- PtRe₂Se₂Te₄ (space group P6̄m2): rev-vdW-DF2 density of states within about 0.2 eV of the Fermi level 0.881 states/eV per atom, spin polarisation near the Fermi level 5.77 %, largest spin moment on one atom 0.285 μB
- HfZrNiCo (space group F4̄3m): WC density of states within about 0.2 eV of the Fermi level 1.020 states/eV per atom, mean Fermi velocity 3.602 10⁵ m/s
- Fe₃Pt (space group Pm3̄n), spins up-up-down: PBEsol+SOC density of states within about 0.2 eV of the Fermi level 1.144 states/eV per atom, largest spin moment on one atom 2.650 μB, largest orbital moment on one atom, in size 0.083 μB, energy relative to the parallel start 141.5 meV per Fe atom [measured: Fe3Pt (Cu3Au type, Pm-3m): ordered moment 2.7 μB (for Fe, 4.2 K, atomically ordered)]
- Nb4W5Co (space group P4/mmm): WC density of states within about 0.2 eV of the Fermi level 0.720 states/eV per atom, spin polarisation near the Fermi level -5.48 %, largest spin moment on one atom 1.170 μB
- Zr4RuAlC2 (space group P-6m2), at 12 GPa: PBEsol density of states within about 0.2 eV of the Fermi level 0.585 states/eV per atom
- HFeOSe (space group Pm): PBEsol density of states within about 0.2 eV of the Fermi level 0.485 states/eV per atom, largest spin moment on one atom 2.896 μB
- TaMo2 (space group Fd-3m): HSE06 density of states within about 0.2 eV of the Fermi level 0.620 states/eV per atom
- V4W3 (space group I4/mmm): OFR2 density of states within about 0.2 eV of the Fermi level 1.063 states/eV per atom